Computed values

rutile HfO2 (space group P42/mnm), (001) surface, 6.4 Å film by RPBE -> ionisation energy 6.07 eV